First-principles data

According to HSE06 on r2SCAN geometries, a Zn atom (bonded to 5 O; 3.63 Å from the defect) at interstitial H (charge +1; as a hydroxyl; nearest metals Zn at 2.4 Å, Zn at 2.5 Å, Zn at 2.6 Å, In at 2.7 Å and Zn at 2.9 Å) in InGaZnO4 in the amorphous phase (remark: such values missed their lab check; a learned potential made the glass; includes a lasting rearrangement of the glass) has a QCC C_Q for Zn-67 of -10.1 MHz.